compound & symmetry & system & method & remark & magnetic moment [μB per atom] \\
\hline
GdFe2B2 & I4/mmm & (101) surface, 10.0 Å film & HSE06 hybrid DFT & - & 2.19 \\
monoclinic CoBa$_{2}$B$_{2}$O$_{6}$(100) surface & C2/m, #12 & 12.5 Å thick & PBEsol+U & not the ground state & 0.27 \\
monoclinic PuCs$_{2}$O$_{2}$Cl$_{4}$(001) surface & C2/m, #12 & 17.7 Å thick & r2SCAN meta-GGA & - & 0.22 \\
tetragonal Os$_{2}$NpSi$_{2}$ & I4/mmm, #139 & - & PBEsol+SOC & - & 0.52 \\
SrV3O8 & C2/m & (100) surface, 12.9 Å film & DFT (PBEsol) & - & 0.08 \\
tetragonal Co$_{5}$Fe$_{4}$(100) surface & I4/mmm, #139 & 8.4 Å thick & r2SCAN meta-GGA & - & 2.36 \\
hexagonal In$_{3}$Cu$_{2}$Ti$_{3}$ & P$\bar{6}$2m, #189 & - & r2SCAN meta-GGA & - & 0.12 \\
La2CrGa6 & Fm-3m & - & r2SCAN meta-GGA & not the ground state & 0.32 \\
tetragonal VGeSb(100) surface & P4/nmm, #129 & 3.6 Å thick & HSEsol & - & 0.67 \\
RbCrCl3 & C2/c & (110) surface, 12.0 Å film & HSEsol & not the ground state & 0.80 \\
NdTeCl & - & (001) surface slab, ~8 Å thick, outermost Te replaced by Se & DFT (PBEsol) & - & 1.00 \\
orthorhombic Co$_{2}$Mn(001) surface & Cmcm, #63 & 9.7 Å thick & vdW-DF2 & - & 0.30 \\